We ran r2SCAN on YHPo in P-6m2 and found that its electron mass (in the ab plane) is 0.49 m_e and its electron mass (along c) is 0.65 m_e. We ran r2SCAN on La5 Ru1 Zn2 in Pbam and found that its width of hyperbolic range is 0.00 eV and its mean interband ε2 from 800 to 2500 nm is 44. When Cd1 Cl6 In1 Sc1 in P312 is calculated with r²SCAN+rVV10, the electron mass (in the ab plane) is 2.2 m_e. When C20H17N3O3 in P1 is calculated with r²SCAN+rVV10, the mean Bader charge (C) is 0.09 e, the mean Bader charge (H) is 0.11 e, the mean Bader charge (O) is -0.58 e and the mean Bader charge (N) is -0.60 e. When As1 S5 Y6 in C2/m is calculated with r2SCAN, the volume is 21.7 Å³ per atom. When Br1 La4 P2 Se1 in P2/m is calculated with r²SCAN+rVV10, the volume is 28.1 Å³ per atom. We ran r2SCAN on Cs3InGa8 in I-4m2 and found that its formation energy is -0.23 eV per atom. When NaAuSe2 in P21/c is calculated with r2SCAN, the bulk modulus is 29 GPa.